diffusion of the pair of substitutional As and a vacancy on Si sites along the Σ3 (111)[1-10] symmetric tilt grain boundary in diamond-cubic Si (charge 0) was studied in PBEsol (remark: not checked against measurements), where its energy of the segregated defect minus that of the same defect in bulk Si equals -0.14 eV.